Formula; System; Functional; Remark; Cl 2p3/2 binding energy shift relative to Cl bonded to Hf in gas-phase HfCl₄ [eV]
hydroxylated monoclinic HfO2(-111), with 2.3 terminal OH, 2.3 bridging OH and 2.3 H2O per nm²; "Cl atom (bonded to Hf; one of 2 alike) of intact adsorbed HfCl4, coverage 0.76 per nm²"; HSE06 ΔSCF on r2SCAN+rVV10 geometries; "not checked against measurements; a bond of the surface opens"; -2.94